With r²SCAN, we obtain for Pb4SnS3Te2 (space group #107) a lattice parameter a of 4.394 angstrom, a c lattice constant of 31.35 angstrom, a calculated density of 7.128 g/cm^3, a mean nearest-neighbor separation of 2.884 angstrom and a S–neighbour distance averaged over the 6 closest atoms of 3.064 angstrom. With LDA, we obtain for the (0 1 0) face of Mn2B (space group #70) (film 3.5 angstroms in thickness) (remark: doubtful: it includes the strain energy of another functional's geometry) a specific surface energy of 4.5 J m-2. Calculations on a neutral Au vacancy (next to 2 Au, 4 Mg and 6 Pd) in Mg2Pd5Au5 (space group C2/m) (36-atom cell) with r²SCAN yield a near-Fermi-level density of states (DOS, window half-width ≈ 0.4 eV) of 0.364 states/eV per atom. With HSE06, we obtain for MgIn2Se2Te2 (space group C2) a calculated band-gap energy of 1.9 eV. Calculations on Sr2ScBiO6 (space group #148) with r²SCAN yield a m_e* of 0.63 m₀. With SOGGA, we obtain for Ca4Cu3AgTe4F4 (space group #121) (remark: doubtful) a harmonic mean of the directional hole effective masses of 0.441 m₀. With r²SCAN, we obtain for a neutral palladium-on-gallium antisite (site 1 of 3) in Ba2PdAu3Ga4 (space group #115) (30-atom supercell) an average outward relaxation of the first-neighbor shell around the defect of 0.110 angstrom and a maximum change in position of a host atom of 0.151 angstrom. With r2SCAN+SOC, we obtain for the (1 1 0) face of Y4ZnAl3 (space group #123) (film 12.4 angstroms in thickness) a near-Fermi-level density of states (DOS, window half-width ≈ 0.2 eV) of 0.566 states/eV per atom. Calculations on V4MnAl (space group #123) with HSE06 yield a near-Fermi-level density of states (DOS, window half-width ≈ 0.2 eV) of 0.649 states/eV per atom. With r²SCAN, we obtain for Fe2Pd2NiPt5 (space group #1) a magnetization M of 1.0 μ_B/atom. With HSE06, we obtain for the (11-20) face of Ni2In2Bi (space group #156) (film 4.4 angstroms in thickness) (remark: doubtful: it includes the strain energy of another functional's geometry) a specific surface energy of 0.6 J m-2. With r²SCAN, we obtain for the (0 0 1) face of ZrCrB (space group #129) (film 13.4 angstroms in thickness) a mean nearest-neighbor separation of 2.337 angstrom, a distance between the top and bottom atomic planes of the slab of 11.47 angstrom and a minimum distance between any two atoms of 2.226 angstrom.